With HSE06 with r²SCAN's spin-orbit shift, we obtain for the 2D heterostructure MoTe2/WSe2 a calculated band gap of WSe2 of 1.72 eV and a calculated band gap of MoTe2 of 1.37 eV. Calculations on the 2D heterostructure InOBr/HfSSe with HSE06 with r²SCAN's spin-orbit shift yield a calculated band gap of HfSSe of 1.41 eV and a calculated band gap of InOBr of 3.65 eV. With HSE06 with r²SCAN's spin-orbit shift, we obtain for the 2D heterostructure BiTeCl/SnSe2 a calculated band gap of SnSe2 of 1.45 eV and a calculated band gap of BiTeCl of 1.54 eV. With HSE06 with r²SCAN's spin-orbit shift, we obtain for the 2D heterostructure MgI2/PbI2 a calculated band gap of PbI2 of 2.54 eV and a calculated band gap of MgI2 of 4.25 eV. With HSE06 with r²SCAN's spin-orbit shift, we obtain for Mo0.25W0.75S2 on PtSe2 a calculated band gap of PtSe2 of 1.74 eV and a calculated band gap of Mo0.25W0.75S2 of 2.05 eV. With HSE06 with r²SCAN's spin-orbit shift, we obtain for the 2D heterostructure BiOCl/PtSSe a calculated band gap of PtSSe of 2.11 eV and a calculated band gap of BiOCl of 3.51 eV. With HSE06 with r²SCAN's spin-orbit shift, we obtain for WSeTe on WTe2 a calculated band gap of WTe2 of 1.14 eV and a calculated band gap of WSeTe of 1.49 eV. Calculations on the 2D heterostructure GaGeTe/PtSeTe with HSE06 with r²SCAN's spin-orbit shift yield a calculated band gap of PtSeTe of 1.13 eV and a calculated band gap of GaGeTe of 1.58 eV. With HSE06 with r²SCAN's spin-orbit shift, we obtain for the 2D heterostructure PtS2/SnSe2 a calculated band gap of SnSe2 of 1.45 eV and a calculated band gap of PtS2 of 2.62 eV. With HSE06 with r²SCAN's spin-orbit shift, we obtain for the 2D heterostructure MgAl2Se4/MoSi2N4 a calculated band gap of MoSi2N4 of 2.40 eV and a calculated band gap of MgAl2Se4 of 2.10 eV. With HSE06 with r²SCAN's spin-orbit shift, we obtain for the 2D heterostructure InOCl/MoSi2N4 a calculated band gap of MoSi2N4 of 2.40 eV and a calculated band gap of InOCl of 4.25 eV. Calculations on the 2D heterostructure WTe2/PtTeSe with HSE06 with r²SCAN's spin-orbit shift yield a calculated band gap of PtTeSe of 1.13 eV and a calculated band gap of WTe2 of 1.14 eV.